According to PBEsol, Ta2Nb2MoP5 in P-6m2 has a formation energy from the elements of -0.99 eV atom⁻¹.
At the LDA level, YAP (YAlO3) (+2.4% uniaxial strain along [100], other dimensions held) shows a calculated energy gap of 5.50 eV.
At the MACE-MPA-0 (machine-learned potential) level, Zn2SnSiAs3P in P1 shows a formation energy from the elements of -0.21 eV atom⁻¹.
According to r²SCAN+rVV10+SOC, W3Mo in Pmm2 (remark: doubtful) has a D(E) averaged from about 0.2 eV below to about 0.2 eV above E_F of 0.344 states/eV per atom.